DFT results

MoSnS₄ (space group P6̄m2) (using the SnMoSe₄ cell parameters) was studied in DFT (LDA), where its calculated band gap equals 0.0 eV.
Experimentally, Si0.5Ge0.5 (alloy, amorphous) has an optical gap of 1.45 eV (film, hydrogenated a-Si,Ge:H, about 50 at.% Ge, glow discharge, Tauc plot). SiGe (space group Imm2) was studied in DFT-r2SCAN, where its calculated band gap equals 0.6 eV.
Within DFT-PBEsol, Sc3Ga2N5 (space group R-3m) (on the lattice of Sc3In2N5) is found to have a calculated band gap of 0.9 eV.
ZnMgGe₂O₆ (space group R3) (-2.4% [112̄0] uniaxial strain, lateral dimensions fixed) was studied in HSE06@PBE, where its calculated band gap equals 5.1 eV.
Within RPBE, Rb3Au3Sb2 (space group R-3m) is found to have a calculated band gap of 1.3 eV.
Ni2In3Al (space group Cmmm) was studied in DFT-PBEsol, where its calculated band gap equals 0.0 eV.
Within r2SCAN0, Na₂Rb₃Br₅ (space group I4/mmm) is found to have a calculated band gap of 6.0 eV.
SnMg₄SiO₈ (space group P2/m) (at 3 GPa) was studied in DFT-PBE, where its calculated band gap equals 3.6 eV.
Within mBJ, SnGe2O6 (space group C222) is found to have a calculated band gap of 4.6 eV.
Within optB86b-vdW, V₂SSe₃ (space group P3m1) ((0001) biaxial strain, ε = +2%) is found to have a calculated band gap of 0.0 eV.
AlGaIn₂N₄ (space group Cm) was studied in GW (G0W0@PBE), where its calculated band gap equals 1.4 eV.
Ni₃Pd₃Rb₄S₈ (space group C2) was studied in DFT-HSE06, where its calculated band gap equals 2.3 eV.
Within PBE0@PBE, ZnAg₂SiSe₄ (space group I4̄) (+1% axial strain in the [100] direction) is found to have a calculated band gap of 2.4 eV.
As measured, Au5Ca (F-43m) has a band gap of 0 eV (AuBe5 type, a metal, no gap). Within DFT-PBE, Au₅Ca (space group F4̄3m) is found to have a calculated band gap of 0.0 eV.
ilmenite-type manganese metagermanate (space group R3̄) (at 20 GPa) was studied in DFT-PBEsol, where its calculated band gap equals 1.3 eV.
A 2D form of ReNbS₄ was studied in DFT-r2SCAN, where its calculated band gap equals 1.5 eV.
Within HSE06@PBE, Ga₂InN₃ (space group Cmc2₁) is found to have a calculated band gap of 2.2 eV.
HFeO₂ (space group P1̄) (at 6 GPa) was studied in r2SCANh, where its calculated band gap equals 2.5 eV.
Experiment gives unstrained CrSi2 (C40, P6222) a band gap of 0.35 eV (single crystal). Within DFT-HSE06, C40 chromium disilicide (-1.2% axial strain in the [0001] direction) is found to have a calculated band gap of 1.4 eV.
SnSiO₄ (space group Cmmm) was studied in SCAN, where its calculated band gap equals 3.1 eV.
TiPbO₂Se (space group P4/mmm) was studied in PBE+U, where its calculated band gap equals 0.2 eV.
Within HSE06@PBE, Hg6Si2O7 (space group C2/m) is found to have a calculated band gap of 2.1 eV.
Within SCAN, ScBN₂ (space group P6̄m2) is found to have a calculated band gap of 0.0 eV.
Within GW (G0W0@PBE), PtHfS₄ (space group P3m1) (using the HfSnS₄ cell parameters) is found to have a calculated band gap of 2.0 eV.